{"compound": "beta-Co", "method": "LDA", "bulk modulus [GPa]": 271, "expt.": "bulk modulus = 187 GPa (fcc)"}
{"compound": "zinc manganese oxide Zn2Mn3O8", "space_group": "P6_3mc, no. 186", "method": "PBE", "largest spin moment on one atom [μB]": 2.924}
{"compound": "Bi1 Mg2 Sb1 Yb1", "space_group": "P3m1, no. 156", "system": "K_Yb defect, x_K = 25%", "method": "PBE", "remark": "4f levels left out", "theoretical widest gap near the Fermi level [eV]": 0.832, "theoretical gap between filled and empty levels [eV]": 0.000}
{"compound": "Mg-Zn compound Mg2Zn", "space_group": "C2/m, no. 12", "method": "LDA", "remark": "doubtful: it includes the strain energy of another functional's geometry", "formation energy [eV per atom]": 0.02}
{"compound": "rock salt ZrN", "space_group": "Fm-3m, no. 225", "method": "LDA", "density of states within about 0.4 eV of the Fermi level [states/eV per atom]": 0.313}
{"compound": "magnesium oxide MgO", "system": "F_O defect, x_F = 6.25%", "method": "r2SCAN0", "remark": "doubtful: the moment doesn't fit the electron count, so bands are partly filled on this k-mesh", "theoretical widest gap near the Fermi level [eV]": 6.141, "theoretical gap between filled and empty levels [eV]": 0.000, "net spin moment of the cell [μB]": 0.750, "largest spin moment on one atom [μB]": 0.018, "expt.": "undoped MgO (rocksalt, Fm-3m): band gap = 7.5 eV (approximate value)"}
{"compound": "strontium nickel germanide SrNi2Ge2", "space_group": "I4/mmm, no. 139", "system": "(100) facet, 4.1 Å slab", "method": "vdW-DF-C09", "density of states within about 0.2 eV of the Fermi level [states/eV per atom]": 0.614}
{"compound": "θ-Al2O3(001)", "space_group": "C2/m, no. 12", "system": "11.0 Å slab", "method": "MACE-MPA-0 (machine-learned potential)", "surface energy [J/m²]": 1.35, "expt.": "Al2O3 (phase not stated): mean surface energy = 0.905 J/m² (polycrystal)"}